Q: What does r2SCAN+rVV10 shifted to the HSE06 gap give for Y2Br2F (C2/m)?
A: The index of refraction along b at a wavelength of 589 nm is 1.62, the refractive index at 589 nm for light polarized at 23° to a is 1.94 and the refractive index (589 nm, 60° from c) is 2.59.